DFT results

Calculations on the band of the bend of OH bonded to Si (the lower in wavenumber of 2 such; one mode per cell) at the reacting site after the step O-SiH2I* + H2O → O-SiH2(OH)* + HI (earlier: SiH2I2 binds at O-H and loses I as HI) on hydroxylated α-cristobalite SiO2(101) (single silanols, 4.9 OH/nm²) (1.6 nm² cell) with DFT (PBEsol) (remark: not checked against measurements; the product may have lower forms; rough, from few k-points) yield an IIR per cell (in-plane, x + y) of 170 km/mol.